HSE06 gives TiZn₂Al₅ (C2/m) (under biaxial strain of -1% in the (010) plane) a V/N of 15.9 A^3/atom. r²SCAN gives Zn2HgTe3 (P1) (-1.2% uniaxial strain along [001]) a V/N of 27.7 A^3/atom.